DFT results

PBEsol predicts that the band of the O-H stretch of OH bonded to two Zn (one mode per cell) at the reacting site after the step O-H* + O-AlMe2* → (O)2AlMe* + CH4 (earlier: AlMe3 monomer binds at O-H and loses Me as CH4) on a-InGaZnO4 with 6.9 surface OH sites per nm² (1.2 nm² cell) (remark: such values missed their lab check in r2SCAN+rVV10; one small patch, and a learned potential made the glass; another conformer than in r2SCAN+rVV10; the product may have lower forms) has a band position (harmonic approximation) of 3608 cm-1.

r2SCAN+rVV10 predicts that the band of the C-H stretch of CH3 bonded to N (the highest in wavenumber of 3 such; 2 modes per cell) at the reacting site after the step SiMe3* → SiMe2* + Me* (earlier: SiMe3(NMe2) dissociates at its bond to NMe2) on bare Ru(0001) (1.0 nm² cell) (remark: such values missed their lab check in r2SCAN+rVV10; the product may have lower forms) has a harmonic band position averaged over modes with intensities as weights of 2973 cm-1, an anharmonic wavenumber estimated from a Morse potential of 2825 cm-1 and a harmonic vibrational frequency upon H-to-D isotopic substitution of 2179 cm-1.

RPBE at r2SCAN's lattice predicts that the carbon–hydrogen complex (C_{As}–H_{i}) in cubic boron arsenide (charge -1, C3v symmetry, local vibrational mode: the 3rd highest of 7 found about its light atoms, 2-fold degenerate) (remark: further local modes may be missing) has a vibrational wavenumber in the harmonic approximation using a cell with 64 sites and a single k point of 892 cm-1.

r2SCAN gives the silicon–zinc complex (Si_{Ga}–Zn_{Ga}) in gallium nitride (charge 0, C1 symmetry, local vibrational mode: the 2nd highest of 8, mainly a stretch of N-Si) (remark: may lie within the host's longitudinal optical band) a harmonic wavenumber ν̃ of 769 cm-1, a harmonic vibrational frequency with silicon-30 substituted for the defect's silicon-28 atom of 763 cm-1 and a harmonic LVM frequency for ¹⁵N instead of ¹⁴N at one nitrogen located 1.79 Å from the defect silicon of 755 cm-1.

r2SCAN+rVV10 gives the band of the Si-Si stretch of SiH3 bonded to Si (mixed with the Si-Si stretch of SiH2 bonded to two Si; motion of the slab's own bonds; one mode per cell) at the reacting site before the step Si2H5* → SiH* + SiH4(g) (at two bonded surface atoms (Si-Si2H5 and Si-H)) on Si(110) covered with hydrogen except at the reacting site (1.3 nm² cell) (remark: less sure, as it couples to atoms that were held) a band position (harmonic approximation) of 410 cm-1.

PBEsol at r2SCAN's lattice predicts that the hafnium–nitrogen complex (Hf_{In}–N_{O}) in bixbyite indium(III) oxide (charge 0, C1 symmetry, local vibrational mode: the only one) (remark: its lab check passed, but had no case like this) has a harmonic wavenumber ν̃ of 697 cm-1.

RPBE at r2SCAN's lattice predicts that the aluminum–hydrogen complex (Al_{Si}–H_{i}) in 3C-silicon carbide [F-43m, no. 216] (3C polytype, charge 0, Cs symmetry, local vibrational mode: the 2nd highest of 3, a bend or wag of H across its bond to C) has a harmonic wavenumber ν̃ of 1449 cm-1.

RPBE predicts that the phosphorus–tantalum complex (P_{Se}–Ta_{W}) in 2H-tungsten diselenide [P6_3/mmc, no. 194] (2H polytype, at the measured lattice, charge 0, Cs symmetry, local vibrational mode: the highest of 3) has a harmonic wavenumber ν̃ of 364 cm-1.

PBEsol predicts that the band of the antisymmetric C-H stretch of CH3 bonded to N (2 modes per cell) at the reacting site before the step NMe2* → NMe* + CH3* (earlier: NMe2 is adsorbed alone) on bare Mo(110) surface (1.1 nm² cell) (remark: such values missed their lab check in r2SCAN+rVV10) has a harmonic band position averaged over modes with intensities as weights of 2964 cm-1.

r2SCAN+rVV10 gives the band of the Al-C stretch of CH3 bonded to Al (mixed with the rock of CH3 bonded to Al; one mode per cell) at the reacting site after the step AlMe3 → AlMe2* + Me* on bare Rh(111) surface (1.0 nm² cell) (remark: such values missed their lab check in r2SCAN+rVV10; the product may have lower forms) a band position (harmonic approximation) of 677 cm-1 and a harmonic vibrational frequency upon H-to-D isotopic substitution of 623 cm-1.

r2SCAN+rVV10 gives the band of the O-H stretch of hydrogen-bonded OH bonded to Si (one mode per cell) at the reacting site before the step O-HfCl(OH)2* + H2O → O-Hf(OH)3* + HCl (earlier: HfCl4 binds at O-H and loses Cl as HCl, then H2O replaces the grafted group's Cl with OH, releasing HCl (twice)) on α-cristobalite SiO2(101) with 4.9 single silanols per nm² (1.6 nm² cell) (remark: such values missed their lab check in r2SCAN+rVV10) a band position (harmonic approximation) of 3411 cm-1 and a harmonic vibrational frequency upon H-to-D isotopic substitution of 2489 cm-1.

RPBE at r2SCAN's lattice predicts that the boron–carbon complex (B_{Al}–C_{N}) in aluminum nitride (charge +2, Cs symmetry, local vibrational mode: the 2nd highest of 2) has a harmonic wavenumber ν̃ of 1008 cm-1.

r2SCAN predicts that the aluminum–copper complex (Al_{Zn}–Cu_{Zn}) in zinc oxide (charge +1, Cs symmetry, local vibrational mode: the 5th highest of 7, in a phonon gap) (remark: its lab check passed, but had no case like this) has a harmonic wavenumber ν̃ of 338 cm-1.

r2SCAN predicts that a vacancy of P next to interstitial H in zinc-blende InP [F-43m] (charge +2, C3v symmetry, local vibrational mode: the 2nd highest of 2, a bend or wag of H across its bond to In, 2-fold degenerate) has a harmonic wavenumber ν̃ of 446 cm-1 and a vibrational wavenumber in the harmonic approximation using a cell with 64 sites and a single k point of 429 cm-1.

PBEsol gives the carbon–fluorine complex (C_{S}–F_{S}) in 2H-molybdenum disulphide (2H polytype, at the measured lattice, charge -1, Cs symmetry, local vibrational mode: the 3rd highest of 4) a harmonic wavenumber ν̃ of 612 cm-1.

r2SCAN+rVV10 gives a gain peak (mostly the N-H stretch of weakly hydrogen-bonded NH bonded to two Si; the highest in wavenumber of 3 such) in the infrared difference spectrum (after less before, reacting groups only, field normal to the surface, 20 cm-1 line width) of the step N-H* + HfCl4 → N-HfCl3* + HCl on β-Si3N4(10-10) with 4.5 NH2/nm² and 4.5 NH/nm² (1.3 nm² cell) (remark: such values missed their lab check in r2SCAN+rVV10; the product may have lower forms) a band position (harmonic approximation) of 3512 cm-1.

rev-vdW-DF2 gives the band of the O-H stretch of weakly hydrogen-bonded OH bonded to two Al (the lower in wavenumber of 2 such; one mode per cell) at the reacting site before the step O-SiMe3* + ZnEt2 → O-ZnEt* + SiMe3Et (earlier: SiMe3(NMe2) binds at O-H and loses NMe2 as HNMe2) on hydroxylated α-Al2O3(0001), with 15.3 bridging OH per nm² (1.4 nm² cell) (remark: such values missed their lab check in r2SCAN+rVV10) a band position (harmonic approximation) of 3720 cm-1.

rev-vdW-DF2 gives the band of the symmetric Si-C stretch of CH3 bonded to Si (one mode per cell) at the reacting site after the step O-H* + SiMe3(NMe2) → O-SiMe3* + HNMe2 on TiN(111) with one monolayer of O continuing the lattice at the next N sites, every third O carrying H (0.9 nm² cell) (remark: such values missed their lab check in r2SCAN+rVV10; an idealized termination; the product may have lower forms) a band position (harmonic approximation) of 608 cm-1.

HSE06 at r2SCAN's lattice predicts that S on As's site next to a vacancy of Ga in zinc-blende GaAs [F-43m] (charge -2, C3v symmetry, local vibrational mode: the only one, 2-fold degenerate) (remark: may lie within the host's longitudinal optical band) has a vibrational wavenumber in the harmonic approximation using a cell with 64 sites and a single k point of 303 cm-1.

RPBE at r2SCAN's lattice gives the carbon–silicon complex (C_{O}–Si_{Hf}) in HZO [Pc, no. 7] (polar orthorhombic phase, Hf and Zr in alternate (001) planes, charge +2, at a 4-fold site of O, C1 symmetry, local vibrational mode: the 2nd highest of 3, mainly a stretch of O-Si) (remark: its lab check passed, but had no case like this; may lie within the host's longitudinal optical band) a harmonic wavenumber ν̃ of 803 cm-1.

RPBE at r2SCAN's lattice predicts that the carbon–magnesium complex (C_{O}–Mg_{Hf}) in polar orthorhombic hafnia [Pca2_1, no. 29] (charge +2, at a 3-fold site of O, C1 symmetry, local vibrational mode: the 2nd highest of 3, mainly a stretch of O-C) (remark: its lab check passed, but had no case like this) has a harmonic wavenumber ν̃ of 1157 cm-1.

PBEsol at r2SCAN's lattice gives the beryllium–hydrogen complex (Be_{Al}–H_{i}) in aluminum arsenide (charge 0, C3v symmetry, local vibrational mode: the 3rd highest of 5, a bend or wag of H across its bonds to As and Be, 2-fold degenerate) (remark: may lie within the host's longitudinal optical band) a vibrational wavenumber in the harmonic approximation using a cell with 64 sites and a single k point of 420 cm-1.

r2SCAN+rVV10 predicts that the band of the S-H stretch of weakly hydrogen-bonded SH bonded to Ge (the higher in wavenumber of 2 such; one mode per cell) at the reacting site after the step S-H* + Hf(NMe2)4 → S-Hf(NMe2)3* + HNMe2 on Ge(100)-(2×1), with one SH and one H on each dimer, and every SH on the same side of the row (1.3 nm² cell) (remark: the product may have lower forms) has a band position (harmonic approximation) of 2606 cm-1 and a harmonic vibrational frequency upon H-to-D isotopic substitution of 1871 cm-1.

HSE06 at r2SCAN's lattice gives Al on Zn's site next to interstitial H in zinc-blende ZnS [F-43m] (charge 0, C3v symmetry, local vibrational mode: the highest of 5, mainly a stretch of Al-H) a vibrational wavenumber in the harmonic approximation using a cell with 64 sites and a single k point of 1659 cm-1.